- NaCl-type Al0.83Sc0.17N with Ga substituting 16.7% of the cations, fully relaxed Al32Sc8Ga8N48 supercell, one special quasi-random structure: DFT-r2SCAN (remark: the same calculation in r2SCAN+rVV10 missed its lab check) relative energy with respect to the wurtzite phase 347.9 meV per formula unit
- Ru(0001), with a full layer of H in fcc hollows, recoil ejection of H from the surface, topmost H, bonded to 3 Ru atoms of the slab, initial velocity along the outward normal, 1.01 nm² supercell, T = 0 K: r2SCAN molecular dynamics (remark: this method missed its lab check on differences between elements' cohesive energies; from the kinematics of one elastic head-on hit from behind, so not a sputtering threshold) minimum He ion energy needed to transfer the threshold recoil energy 4.52 eV, minimum Ne ion energy needed to transfer the threshold recoil energy 16.0 eV, minimum Ar ion energy needed to transfer the threshold recoil energy 30.3 eV, minimum Kr ion energy needed to transfer the threshold recoil energy 61.9 eV, minimum Xe ion energy needed to transfer the threshold recoil energy 96.1 eV, threshold incident electron energy Eth for knock-on ejection 1.34 keV
- β-Si3N4 (space group P63/m), interstitial C, net spin 0 μB at charge +2 and 1 μB at charge +1: DFT-HSE06 (remark: such barriers missed their lab check, and real ones can be far lower) Eb,p (classical, CC diagram, q = +1 before capture) 0.01 eV, Marcus hole-capture barrier, q = +1 0.03 eV
- an N vacancy near the interface of Si3N4 on the polar faces of Al0.25Ga0.75N, 5.3 Å into the amorphous Si3N4 from interface 2, the N face, (000-1), of Al0.25Ga0.75N against Si3N4, at a site bonded to 3 Si: DFT-HSE06 (remark: one site in one model; includes a wider rearrangement of the stack; this method missed its lab check; includes rebonding) ΔQ (+1/-1) 18.5 amu^½ Å